DFT results

## monoclinic ordered Rb2AuI0.5Br0.5 (space group P2/m, #10)
r2SCAN+rVV10 results
electron effective mass along b: 0.47 m0
effective electron mass in the a direction: 0.51 m0
electron effective mass perpendicular to the ab plane: 0.80 m0